Calculated properties

RPBE//rev-vdW-DF2 gives the reaction Ru(acac)2(CO)2* → Ru(acac)2(CO)* + CO* on Ru(0001) precovered with 3.8 NH per nm² (1.59 nm² cell, acac: acetylacetonate) a transition-state energy relative to that on the clean surface, both referenced to the gas phase of 0.75 eV. RPBE//rev-vdW-DF2 predicts that Ir(CH$_2$CHCH$_2$)$_3$* → Ir(CH$_2$CHCH$_2$)$_2$(CH$_2$CHCH)* + H* on Ir(111) precovered with 5.6 CO/nm² (1.61 nm² of surface per periodic cell) (remark: the barrier may be too high, as the path starts above the reactants' lowest state; the clean surface was searched harder than the layer; it binds differently on the clean surface) has a transition-state energy relative to that on the clean surface, both referenced to the gas phase of 0.76 eV.